Calculated properties

Formula, Space group, System, Method, Remark, Result
MgO, Fm-3m, "Li on Mg's site, charge +1, spin 1, about Cs symmetry, nucleus: O with 6 Mg at 2.08 to 2.14 Å, 2.96 Å from the atom with the most spin, mean of 2 alike", r2SCAN on HSE06 geometries, "HSE06, which gave the structure, may spread the hole too far; in a test radical the isotropic part was over 25% off the all-electron value", isotropic ¹⁷O hyperfine coupling a -2.25 MHz; axial ¹⁷O hyperfine coupling b (A∥ = a + 2b) -3.31 MHz
monoclinic ZrO2, P21/c, "Ti on Zr's site next to interstitial O, charge -1, spin 1/2, about C1 symmetry, nucleus: O with 1 O at 2.04 Å and 3 Zr at 2.09 to 2.22 Å, 2.04 Å from the atom with the most spin", DFT-HSE06, this charge is never the stable one, isotropic ¹⁷O hyperfine coupling a -53.1 MHz; axial ¹⁷O hyperfine coupling b (A∥ = a + 2b) -65.8 MHz; quadrupole coupling eQVzz/h of ¹⁷O -4.35 MHz; field-gradient asymmetry η 0.32; net spin on the atom (in its Voronoi cell) 0.392 electrons; net s spin on the atom (in its PAW sphere) 0.009 electrons
monoclinic hafnia, -, "silicon-for-hafnium substitution paired with a strontium-for-hafnium substitution (Si_Hf–Sr_Hf), charge -1, spin 1/2, about C1 symmetry, nucleus: O with 3 Hf at 2.05 to 2.12 Å, 2.68 Å from the atom with the most spin", DFT-HSE06, this charge is never the stable one, isotropic ¹⁷O hyperfine coupling a -4.80 MHz; axial ¹⁷O hyperfine coupling b (A∥ = a + 2b) -3.16 MHz; quadrupole coupling eQVzz/h of ¹⁷O -0.76 MHz; field-gradient asymmetry η 0.60; net spin on the atom (in its Voronoi cell) 0.017 electrons; net s spin on the atom (in its PAW sphere) 0.001 electrons
α-aluminum oxide, R-3c, "lanthanum-for-aluminum substitution paired with an oxygen interstitial (La_Al–O_i), charge +1, spin 1/2, about C1 symmetry, nucleus: O with 4 Al at 1.86 to 2.02 Å, 2.34 Å from the atom with the most spin", PBEsol on HSE06 geometries, -, isotropic ¹⁷O hyperfine coupling a -16.1 MHz; axial ¹⁷O hyperfine coupling b (A∥ = a + 2b) -17.9 MHz; quadrupole coupling eQVzz/h of ¹⁷O 1.50 MHz; net spin on the atom (in its Voronoi cell) 0.109 electrons
zircon-type hafnium orthosilicate, -, "aluminum-for-silicon substitution paired with a fluorine-for-oxygen substitution (Al_Si–F_O), charge -1, spin 1/2, about Cs symmetry, nucleus: O with 1 Si at 1.60 Å and 2 Hf at 2.14 to 2.18 Å, 2.14 Å from the atom with the most spin", DD-PBE0 on HSE06 geometries, this charge is never the stable one, isotropic ¹⁷O hyperfine coupling a 8.20 MHz; axial ¹⁷O hyperfine coupling b (A∥ = a + 2b) -2.28 MHz; net spin on the atom (in its Voronoi cell) 0.052 electrons
β-gallium(III) oxide, -, "sulfur-for-oxygen substitution (S_O), charge +3, spin 1/2, on the O site with 3 Ga at a mean 1.91 Å, about C1 symmetry, nucleus: O with 3 Ga at 1.85 to 1.97 Å, 2.82 Å from the atom with the most spin", DFT-HSE06, this charge is never the stable one, isotropic ¹⁷O hyperfine coupling a -13.5 MHz; axial ¹⁷O hyperfine coupling b (A∥ = a + 2b) -9.57 MHz; quadrupole coupling eQVzz/h of ¹⁷O 5.86 MHz; field-gradient asymmetry η 0.38; net spin on the atom (in its Voronoi cell) 0.057 electrons; net s spin on the atom (in its PAW sphere) 0.002 electrons
rutile titania, P42/mnm, "nickel-for-titanium substitution (Ni_Ti), charge +1, spin 1/2, about C1 symmetry, nucleus: O with 1 Ni at 1.85 Å and 2 Ti at 1.93 to 2.00 Å, 3.71 Å from the atom with the most spin", DD-PBE0 on HSE06 geometries, this charge is never the stable one; the ground state is unsure, isotropic ¹⁷O hyperfine coupling a 3.78 MHz; axial ¹⁷O hyperfine coupling b (A∥ = a + 2b) 3.80 MHz; quadrupole coupling eQVzz/h of ¹⁷O -6.96 MHz; net spin on the atom (in its Voronoi cell) -0.005 electrons
zircon-type ZrSiO4, -, "lanthanum-for-zirconium substitution paired with a nitrogen-for-oxygen substitution (La_Zr–N_O), charge +1, spin 1/2, about C1 symmetry, nucleus: O with 1 N at 1.37 Å, 1 Si at 1.75 Å and 1 Zr at 2.28 Å, 1.37 Å from the atom with the most spin", PBEsol on HSE06 geometries, "a lower, rearranged state exists", isotropic ¹⁷O hyperfine coupling a -9.27 MHz; axial ¹⁷O hyperfine coupling b (A∥ = a + 2b) -26.5 MHz; quadrupole coupling eQVzz/h of ¹⁷O -11.3 MHz; net spin on the atom (in its Voronoi cell) 0.156 electrons
sinoite (disilicon dinitride oxide), -, "carbon-for-nitrogen substitution paired with a carbon-for-nitrogen substitution (C_N–C_N), charge 0, spin 1, about C1 symmetry, nucleus: O with 2 Si at 1.62 Å, 2.77 Å from the atom with the most spin", r2SCAN on HSE06 geometries, in a test radical the isotropic part was over 25% off the all-electron value, isotropic ¹⁷O hyperfine coupling a -13.8 MHz; axial ¹⁷O hyperfine coupling b (A∥ = a + 2b) 1.32 MHz
α-quartz silicon dioxide, P3221, "carbon-for-oxygen substitution paired with copper at an interstitial site (C_O–Cu_i), charge +2, spin 1/2, about C1 symmetry, nucleus: O with 2 Si at 1.69 to 1.70 Å and 1 Cu at 1.89 Å, 3.24 Å from the atom with the most spin", PBEsol on HSE06 geometries, may be spin-contaminated, isotropic ¹⁷O hyperfine coupling a 1.53 MHz; axial ¹⁷O hyperfine coupling b (A∥ = a + 2b) 0.93 MHz; quadrupole coupling eQVzz/h of ¹⁷O 5.64 MHz; net spin on the atom (in its Voronoi cell) -0.005 electrons
wurtzite ZnO, P63mc, "Cu on Zn's site next to Mg on Zn's site, charge 0, spin 1/2, about C1 symmetry, nucleus: O with 4 Zn at 1.97 to 1.98 Å, 4.94 Å from the atom with the most spin", PBEsol on HSE06 geometries, -, isotropic ¹⁷O hyperfine coupling a -1.61 MHz; axial ¹⁷O hyperfine coupling b (A∥ = a + 2b) -1.81 MHz; quadrupole coupling eQVzz/h of ¹⁷O -0.40 MHz; net spin on the atom (in its Voronoi cell) 0.010 electrons
hexagonal lanthana, -, "nitrogen-for-oxygen substitution paired with a strontium-for-lanthanum substitution (N_O–Sr_La), charge +3, spin 1/2, on the O site with 4 La at a mean 2.39 Å, about C1 symmetry, nucleus: O with 1 N at 1.35 Å, 1 Sr at 2.45 Å and 3 La at 2.52 to 3.26 Å, 1.35 Å from the atom with the most spin, mean of 2 alike", r2SCAN on HSE06 geometries, in a test radical the isotropic part was over 25% off the all-electron value, isotropic ¹⁷O hyperfine coupling a -30.8 MHz; axial ¹⁷O hyperfine coupling b (A∥ = a + 2b) -34.2 MHz
rutile germania, P42/mnm, "iron-for-germanium substitution (Fe_Ge), charge +1, spin 3/2, about D2h symmetry, nucleus: O with 3 Ge at 1.87 to 1.90 Å, 3.44 Å from the atom with the most spin, mean of 4 alike", r2SCAN on HSE06 geometries, in a test radical the isotropic part was over 25% off the all-electron value, isotropic ¹⁷O hyperfine coupling a -2.11 MHz; axial ¹⁷O hyperfine coupling b (A∥ = a + 2b) -0.70 MHz
rutile stannic oxide, -, "nitrogen-for-oxygen substitution paired with a nitrogen-for-oxygen substitution (N_O–N_O), charge +1, spin 1/2, about C1 symmetry, nucleus: O with 3 Sn at 2.06 Å, 3.73 Å from the atom with the most spin", DD-PBE0 on HSE06 geometries, this charge is never the stable one, isotropic ¹⁷O hyperfine coupling a -7.81 MHz; axial ¹⁷O hyperfine coupling b (A∥ = a + 2b) -2.95 MHz; quadrupole coupling eQVzz/h of ¹⁷O 6.68 MHz; net spin on the atom (in its Voronoi cell) 0.016 electrons
cubic yttria, -, "calcium-for-yttrium substitution paired with a zirconium-for-yttrium substitution (Ca_Y–Zr_Y), charge +1, spin 1/2, on the Y site with 6 O at a mean 2.28 Å and the Y site with 6 O at a mean 2.28 Å, about C1 symmetry, nucleus: O with 4 Y at 2.26 to 2.35 Å, 2.83 Å from the atom with the most spin", r2SCAN on HSE06 geometries, in a test radical the isotropic part was over 25% off the all-electron value, isotropic ¹⁷O hyperfine coupling a -12.5 MHz; axial ¹⁷O hyperfine coupling b (A∥ = a + 2b) -14.7 MHz